Computed values

Crystal, Space group, Theory, Width of the photon-energy range with hyperbolic dispersion [eV], Average interband ε₂ between 800 and 2500 nm
B4Rh5Sc2, "Fmmm, #69", r2SCAN meta-GGA, 0.00, 31
AlAu3Zr2, "Fmmm, #69", r2SCAN meta-GGA, 0.00, 33
MgNiSi, Pnma, r2SCAN meta-GGA, 0.00, 39
Sc2ZrTiO, P4/mmm, r2SCAN meta-GGA, 0.00, 39
MnTa5, "P4/mmm, #123", r2SCAN meta-GGA, 0.00, 32
Cu4Si, Imma, r2SCAN meta-GGA, 0.00, 26
Ge2Pt2Zn3, "P6_3/mmc, #194", r2SCAN meta-GGA, 0.00, 36
CaLa2Mg6, "P6/mmm, #191", r2SCAN meta-GGA, 0.00, 46
N4YZr5, "C2/m, #12", r2SCAN meta-GGA, 0.00, 26
CaGaPt2, "R-3m, #166", r2SCAN meta-GGA, 0.00, 35
LaMgZr2, P4mm, r2SCAN meta-GGA, 0.00, 51
PdTi, "P4/mmm, #123", r2SCAN meta-GGA, 0.00, 35
AlCa, "I4/mmm, #139", r2SCAN meta-GGA, 0.00, 29
LaMgSn6, "P4/mmm, #123", r2SCAN meta-GGA, 0.00, 90
Ca2InZn, "P4/mmm, #123", r2SCAN meta-GGA, 0.00, 22
Ni3CuZn2, P4/mmm, r2SCAN meta-GGA, 0.00, 38
InPt4Sb3Sr2, "P-4m2, #115", r2SCAN meta-GGA, 0.00, 26
Mo4GaSnC2, P-6m2, r2SCAN meta-GGA, 0.00, 37
Au2LiMg4Pd, "R-3m, #166", r2SCAN meta-GGA, 0.00, 47
Ag2GeMg, "P4/mmm, #123", r2SCAN meta-GGA, 0.00, 13
Cu2Ni3Sc, "P6/mmm, #191", r2SCAN meta-GGA, 0.00, 53
Sc5TiRh6, Cmmm, r2SCAN meta-GGA, 0.00, 34
Au3Ga4MgSr2, "P-4m2, #115", r2SCAN meta-GGA, 0.00, 28
Au3O2Rb9, "P-3m1, #164", r2SCAN meta-GGA, 0.00, 3.2